FeCo3PtNi3 (P-4m2), +1.6% uniaxial deformation along [001], cell otherwise fixed by PBE → electronic density of states near the Fermi level (within about 0.2 eV) 1.017 states/eV per atom, spin polarisation of the electronic states near the Fermi level -64.62 %, largest local spin magnetic moment μ_spin 2.716 Bohr magnetons
Co3Pd3Sb2 (P4mm), using the Co3Ni3Sb2 cell parameters by PBEsol → average nearest-neighbor distance 2.508 Å, average Pd-site bond length (12 nearest neighbors) 2.641 Å